Calculated properties

We ran DFT (PBE) on Pu1 Si2 Te2 Zr2 (I4/mmm) and found that its V/N is 21.9 Å^3/atom.